Simulation summary

With HSE06, we obtain for Sc on Al's site next to Ti on Al's site in wurtzite AlN (P63mc) (charge -1, spin 1, about Cs symmetry, nucleus: Al with 4 N at 1.81 to 1.91 Å, 3.18 Å from the atom with the most spin, mean of 2 alike) (remark: the isotropic part lacks core polarization) an isotropic ²⁷Al hyperfine coupling a of 8.44 MHz and an axial ²⁷Al hyperfine coupling b (A∥ = a + 2b) of 0.69 MHz.
With DD-PBE0 on HSE06 geometries, we obtain for the zirconium–silicon complex (Zr_Al–Si_Al) in alpha-Al2O3 (charge +1, spin 1/2, about C1 symmetry, nucleus: Al with 6 O at 1.84 to 1.98 Å, 3.57 Å from the atom with the most spin) (remark: this charge is never the stable one; the isotropic part lacks core polarization) an isotropic ²⁷Al hyperfine coupling a of 8.01 MHz and an axial ²⁷Al hyperfine coupling b (A∥ = a + 2b) of 0.73 MHz.